With r2SCAN+rVV10, we obtain for a (331) slab of orthorhombic CCl₂F₂ [#43] a surface energy of 0.10 J/m^2.
Calculations on monoclinic TiMo₂C₂ [#15] with r2SCAN, from the Fermi surface yield a mean intraband plasma frequency of 3.72 eV.
Calculations on 6H-perovskite Ba₃MgIr₂O₉ with r²SCAN yield an inverse absorption coefficient α⁻¹ at 30.4 nm from time-dependent density functional theory of 17.9 nm, an inverse absorption coefficient α⁻¹ at 58.4 nm from time-dependent density functional theory of 4.5 nm, a 30.4 nm reflectivity calculated with time-dependent DFT of 1.64 % and a 58.4 nm reflectivity calculated with time-dependent DFT of 18.1 %.
With r2SCANh, we obtain for orthorhombic SrZn₂O₃ [#36] a calculated direct gap Eg^dir of 3.00 eV, a density ρ of 5.23 g/cm^3 and an E_compound − E_competing phases of 23 meV atom⁻¹.